We ran the study of doping limits (r²SCAN, against HSE06's band edges) on cubic pyrochlore scandium pyrogermanate and found that its upper limit of the Fermi level under n-type doping, measured down from the CBM is 1.69 eV and its Fermi-level limit for hole doping, measured upward from the top of the valence band is 1.53 eV. When InLaSrO4 in Pmc21, orthorhombic is calculated with the study of doping limits (r²SCAN, against HSE06's band edges), the Fermi-level limit for hole doping, measured upward from the top of the valence band is 1.53 eV and the upper limit of the Fermi level under n-type doping, measured down from the CBM is 1.06 eV. When Ca2BaBr6 in P-31m, trigonal is calculated with r²SCAN+rVV10, the volume is 36.0 Å3/atom. We ran HSE06 on spinel silicon nitride and found that its calculated VBM–CBM gap is 4.79 eV. Experiment gives it a band gap of 5.05 eV (γ, spinel). We ran r²SCAN+rVV10 on the (301) surface of K2HgSnTe4 in I-42m and found that its surface energy is 0.39 J/m². When the (100) surface of TaAg3S4 in P-43m, cubic is calculated with r2SCAN (remark: may be polar), the surface energy is 0.50 J/m². We ran r2SCAN on rhombohedral barium cerate and found that its calculated VBM–CBM gap is 2.52 eV. Experiment gives BaCeO3 (perovskite, Pnma) a band gap of 3.2 eV. We ran r²SCAN+rVV10 on In2AuPd in Fm-3m, cubic and found that its density is 12.06 g cm⁻³, its formation energy with respect to competing phases is 91 meV/atom, its cohesive energy is 3.72 eV/atom and its DOS(EF) is 0.22 per eV per atom. We ran PBEsol on the (041) surface of In2CuCa in Cmcm, orthorhombic and found that its surface energy is 0.85 J/m². We ran HSE06 on GaY24La7O48 in R-3, rhombohedral and found that its ΔHf is -3.58 eV/atom. We ran r2SCAN on the (101) surface of NbLa2O5 in Pnma, orthorhombic and found that its work function Φ is 2.98 eV. We ran r²SCAN+U on V7NbSr16O32 in P4/mmm, tetragonal (remark: the magnetic order is undecided) and found that its maximum on-site magnetic moment is 1.36 μB, its Js is 0.03 T and its energetic preference for ferromagnetism over the lowest-lying alternative ordering is -46 meV per magnetic atom. We ran r2SCAN on Ga6Ni4La in P-6m2, hexagonal and found that its volume is 15.0 Å3/atom. When orthorhombic bismuth metasilicate in Cmc21, orthorhombic is calculated with r2SCAN, the electronic contribution to the dielectric constant from r2SCAN is 4.60. When an O_i center in TiHf2C3 in P-3m1, trigonal is calculated with r2SCAN, the difference in total cell magnetic moment (with minus without one interstitial O atom) is 0.00 μB. When Mn6AgAs7O24 in P21/m, monoclinic is calculated with r²SCAN+U, the modulus of rigidity is 34 GPa and the Young's modulus of elasticity is 88 GPa.